First-principles data

Formula	Space group	Case	Theory	Result
uranium copper arsenide UCuAs$_2$	P4/nmm, no. 129	+1.5% biaxial strain in (001), no Poisson relaxation	MACE-MPA-0 (machine-learned potential)	strain energy per atom 5.714 meV atom⁻¹; direction-averaged in-plane stress σ$_{ip}$ (positive for tension) 3.141 GPa
Gd$_2$B$_3$C$_2$	Cmmm, no. 65	-0.75% strain applied along the [001] axis	HSE06	magnetization M 2.06 μB per atom
intermetallic SrCoCdGa$_2$	P4/mmm, no. 123	-	MACE-MPA-0 (machine-learned potential)	B$_0$ 63 GPa
intermetallic V$_3$Cr$_5$	P4/mmm, no. 123	-	MACE-MPA-0 (machine-learned potential)	atomic volume 12.3 Å³ per atom